First-principles data

| Formula | Symmetry | System | Theory | Remark | Lowest stable charge state [e] |
|---|---|---|---|---|---|
| 3R-MoS2 | R3m | Mg on Mo's site | DD-RSH-CAM | a lower state may be missing | -2 |
| sinoite (Si₂ON₂) | - | Niᵢ | DD-RSH-CAM | a lower state may be missing; a charge may not be stable; a further charge may be stable; the carriers may be the host's own; this method missed its lab check | -4 |
| rock-salt PbSe | Fm3̄m | Clᵢ | HSE06 hybrid DFT | a lower state may be missing; this method missed its lab check | -1 |
| ScAl7N8 | Cm | vanadium (V, which isn't a vacancy) on Al's site, an ordered alloy, on the 2a site with 4 N neighbours at a mean 1.91 Å | DD-RSH-CAM | a charge may not be stable; this method missed its lab check | -2 |
| GaAlSb2 | P-4m2 | Pd on Ga's site, an ordered alloy | r2SCAN+rVV10 with HSE06 band edges | a charge may not be stable; a further charge may be stable | -2 |
| CdI2-type HfS₂ | - | Pb(Hf) | DD-RSH-CAM | - | -2 |
| MgZnSe₂ | P4̄m2 | Ir(Zn), ordered phase of the alloy | HSE06 hybrid DFT | - | -1 |
| ferroelectric LiTaO3 | R3c | interstitial Au | r2SCAN with HSE06 band edges | a further charge may be stable; a lower state may be missing | 0.00 |
| Si₂CN₄ | Aea2 | Cr(Si) | r2SCAN with HSE06 band edges | the carriers may be the host's own; a charge may not be stable; this method missed its lab check | -2 |
| InAl₃As₄ | P4̄3m | Crᵢ, ordered phase of the alloy | HSE06 hybrid DFT | a lower state may be missing; a further charge may be stable; this method missed its lab check | 0.00 |
| rhombohedral YOF | R-3m | Be on Y's site | DD-RSH-CAM | a further charge may be stable; this method missed its lab check | -1 |
| h-BN | - | Pᵢ | HSE06 hybrid DFT | a lower state may be missing; a further charge may be stable; this method missed its lab check | -3 |
| BiSbTe₃ | P2/m | Ga(Sb), ordered phase of the alloy | r2SCAN+rVV10 with HSE06 band edges | a further charge may be stable; a charge may not be stable; a lower state may be missing; this method missed its lab check | -2 |
| paratellurite (TeO₂) | - | Znᵢ | r2SCAN with HSE06 band edges | a lower state may be missing | -2 |
| AlSb | - | Mnᵢ | HSE06 hybrid DFT | a lower state may be missing; the guest may have taken a host atom's site; this method missed its lab check | -1 |
| Mg₃CdTe₄ | P4̄3m | B(Te), ordered phase of the alloy | DD-RSH-CAM | a further charge may be stable | -2 |